{"compound": "HfMnGaC", "space_group": "P-6m2", "system": "no spin", "method": "PBEsol", "volume per atom [Å3/atom]": 13.1}
{"compound": "LiNbCoAl", "space_group": "F-43m", "method": "WC", "hole eff. mass (directional harmonic avg.) [m0]": 0.350}
{"compound": "Rb2AgTlF6", "space_group": "C2/m", "system": "-1% uniaxial strain along [100]", "method": "PET-OMAD-S (machine-learned potential)", "E_strain [meV/atom]": 0.152, "uniaxial normal stress (compression negative) [GPa]": -0.275}
{"compound": "VNi", "space_group": "P4/mmm", "method": "PET-OMat-S (machine-learned potential)", "remark": "without LO-TO splitting", "ω_max(Γ) [cm⁻¹]": 276}
{"compound": "Zr3ReAl3Si2", "space_group": "P-62m", "method": "r2SCAN+SOC", "calculated energy gap [eV]": 0.00}
{"compound": "Mn3AuN", "space_group": "P-4m2", "method": "LDA", "density of states N(E) averaged over approximately E_F ± 0.4 eV [states/eV per atom]": 0.958, "largest on-site spin moment [Bohr magnetons]": 3.087}
{"compound": "Ni12AlAgCu2", "space_group": "P-1", "system": "-1.5% biaxial strain in the (010) plane", "method": "r2SCAN", "magnetic moment [Bohr magnetons per atom]": 0.41}
{"compound": "W5Ta", "space_group": "P4/mmm", "method": "LDA", "remark": "doubtful: it includes the strain energy of another functional's geometry", "formation energy [eV atom⁻¹]": -0.04}